DFT results

Task: estimate the PBEsol result for Ca2Cu3Sb [R-3m].
Answer: formation energy -0.26 eV/atom

Task: estimate the PET-OMat-S (machine-learned potential) result for VCuAs [P4/nmm].
Answer: formation energy -0.22 eV/atom

Q: What does r2SCAN give for AgCuZnTiSe4 [I-4]?
A: The formation energy is -0.70 eV/atom.

Q: What does PET-OMat-S (machine-learned potential) give for SrCaIr2Fe2Si4 [C222]?
A: The formation energy is -0.66 eV/atom.

Task: estimate the r²SCAN+SOC result for Sn5SSe3Te [R3m] (remark: doubtful: it includes the strain energy of another functional's geometry).
Answer: formation energy -0.36 eV/atom

Task: estimate the r2SCAN result for CaYSe2 [P4/mmm].
Answer: formation energy -2.16 eV/atom

Task: estimate the r²SCAN+rVV10 result for NiCuIn [Imma].
Answer: formation energy 0.03 eV/atom

Task: estimate the vdW-DF2 result for TiIrGeSi [P4mm] (remark: doubtful: it includes the strain energy of another functional's geometry).
Answer: formation energy -0.02 eV/atom